Calculations on iron replacing zirconium (FeZr) in monoclinic ZrO2 (P21/c) (charge -2, spin 2, about C1 symmetry, nucleus: O with 2 Zr at 1.96 to 2.07 Å and 1 Fe at 2.09 Å, 2.09 Å from the atom with the most spin) with DD-PBE0 on HSE06 geometries yield a ¹⁷O Fermi contact term of -10.7 MHz, an anisotropic ¹⁷O hyperfine coupling constant b (A∥ = a + 2b) of -1.78 MHz, a ¹⁷O CQ of 0.38 MHz and an integrated spin magnetization in the atom's Voronoi volume of 0.039 electrons.